formula; symmetry; case; method; remark; result
Lu6 O12 Te1; R-3, no. 148; -; DFT (PBEsol); -; hole mass (harmonic mean over directions) 2.099 m_e
caesium hydride (CsH); Pm-3m, no. 221; -; WC; -; hole mass (harmonic mean over directions) 0.407 m_e
C22H10Cl4N2; P-1, no. 2; at 4 GPa; SOGGA; doubtful; hole mass (harmonic mean over directions) 1.404 m_e
ordered Mg0.25Zn0.75O; Pmc21, no. 26; under +1.5% shear between [010] and [001]; r²SCAN+D4; -; "hole mass (harmonic mean over directions) 0.881 m_e; energy relative to the unstrained cell 0.366 meV/atom; shear stress 0.653 GPa"
Cd1 N2 Zr1; I41/amd, no. 141; -; DFT-LDA; -; "hole mass (harmonic mean over directions) 0.579 m_e; shear modulus (Hill average) 89.74 GPa; Young's modulus (Hill average) 233.9 GPa; elastic constant C11 360.6 GPa; elastic constant C12 176.9 GPa"
Al2 Au1 I1 S3; Cm, no. 8; -; mBJ; -; hole mass (harmonic mean over directions) 2.468 m_e
Ca6W2N6O; R-3; at 3 GPa; r2SCAN meta-GGA; -; "hole mass (harmonic mean over directions) 0.954 m_e; median energy of the optical transitions 5.622 eV"
ordered Au2Si0.25Ge0.75S3; P1, no. 1; -; r2SCAN meta-GGA; -; hole mass (harmonic mean over directions) 1.143 m_e
Ga2 Ge1 In2 Mg1 O8; Cm, no. 8; -; DFT (PBEsol); -; hole mass (harmonic mean over directions) 1.912 m_e
La4PtO8; Cmmm; -; r2SCAN meta-GGA; doubtful; hole mass (harmonic mean over directions) 9.250 m_e
Ba2ScBiZr2O9; Cmmm; -; revTPSS; doubtful; hole mass (harmonic mean over directions) 1.621 m_e
C4H16B5NO11; P1, no. 1; +1.5% equibiaxial strain in (001); r²SCAN+D3(BJ); doubtful: the cell isn't fully relaxed; "hole mass (harmonic mean over directions) 8.895 m_e; energy relative to the unstrained cell 0.330 meV/atom; mean in-plane stress, positive in tension 0.398 GPa"